## Ba2SrZr2PbO9 [P-3m1, no. 164]
MACE-MPA-0 (machine-learned potential) results
mean atomic volume: 15.5 Å^3/atom